Computed values

Q: What does PBEsol, Reuss's bound at 300 K give for ScNb4GaSi3 (space group Pc)?
A: The Reuss bulk modulus at 300 K by PBEsol is 164.2 GPa.

Q: What does a calculation of effective masses (r2SCAN on HSE06's structure, without spin-orbit coupling) give for Tl4WO5 (space group #79)?
A: The mean hole mass in r2SCAN is 1.23 mₑ, the density-of-states mass of the electrons is 0.45 mₑ, the electron mass in the lightest direction is 0.41 mₑ, the electron mass in the heaviest direction is 0.59 mₑ, the electrons' distance to the next band at their edge is 0.44 eV and the density-of-states mass of the holes is 2.50 mₑ.

Task: estimate the r2SCAN+rVV10 result for SBr3Cl (space group Pc).
Answer: formation energy -0.1 eV/atom

Task: estimate the r²SCAN result for Hf2SnB2 (space group #194).
Answer: resistivity at 300 K of a square wire 8 nm wide in r2SCAN 22.4 μΩ cm

Task: estimate the GGA-PBE result for Sc2Bi (space group #139).
Answer: largest atomic moment 0.40 μB, magnetisation 0.11 T, size of the spin polarisation at Fermi level 2 % and lead of parallel spins over the best other order 1 meV per magnetic atom

Task: estimate the r²SCAN result for CaMg4SiSb2 (space group #166).
Answer: formation energy -0.6 eV/atom

Task: estimate the r2SCAN, from the optical spectrum result for Li3Al2 (space group #166).
Answer: plasma energy of the free electrons 5.47 eV

Q: What does r2SCAN, quasi-harmonic to first order give for half-Heusler ZrIrSb?
A: The mean linear thermal expansion at 300 K by r2SCAN is 6.5 10⁻⁶/K, the mean linear thermal expansion from 300 to 1000 K by r2SCAN is 6.8 10⁻⁶/K and the mean Grüneisen parameter at 300 K by r2SCAN is 1.69.

Q: What does r²SCAN give for LiPt3 (space group #187) (remark: the magnetic order is undecided)?
A: The largest atomic moment is 0.12 μB, the magnetisation is 0.00 T, the size of the spin polarisation at Fermi level is 0.0 % and the lead of parallel spins over the best other order is -0.9 meV per magnetic atom.

Task: estimate the r2SCAN+rVV10 result for thorium tritelluride (space group #63).
Answer: spin polarisation of the current, negative for the minority spin 0.0 %, root-mean-square Fermi velocity 10.17 10⁵ m/s, lowest plasma frequency of any direction 0.38 eV, resistivity times mean free path 21.9 10⁻¹⁶ Ω m², resistivity times mean free path, along the best axis 14.5 10⁻¹⁶ Ω m² and highest plasma frequency of any direction 5.99 eV

Task: estimate the r²SCAN result for NaPtGe (space group #62).
Answer: width of the hyperbolic range of photon energy 0.00 eV, chroma C* 7, lightness L* 81, redness a* -4, yellowness b* 5 and least plasma energy over polarisations 3.87 eV

Task: estimate the PET-OMAD result for AgZn3 (space group #194).
Answer: rise of pressure for each kelvin at fixed volume and 300 K by a learned potential 2.25 MPa/K